compound & space group & functional & formation energy [eV/atom] \\
\hline
Ni6ZnSn & Fm-3m & r2SCAN meta-GGA & -0.10 \\
rhombohedral CdGaPS & #160 & r2SCAN meta-GGA & -0.63 \\
rhombohedral CdBiAs & #160 & r²SCAN+rVV10 & 0.10 \\
hexagonal Hf$_5$GaSn$_3$ & #193 & r²SCAN+rVV10 & -0.57 \\
orthorhombic YSc$_2$S$_4$ & #63 & r2SCAN meta-GGA & -2.27 \\
orthorhombic YCuS$_2$ & #62 & r2SCAN meta-GGA & -1.60 \\
tetragonal potassium tetraperoxotantalate & #121 & HSE06 hybrid DFT & -1.44 \\
tetragonal Ti$_2$Sn$_3$ & #83 & r2SCAN meta-GGA & -0.09 \\